Al2TeSe2 (space group P1) / r2SCAN meta-GGA (remark: doubtful) / hole effective mass mh* harmonically averaged over directions 0.633 mₑ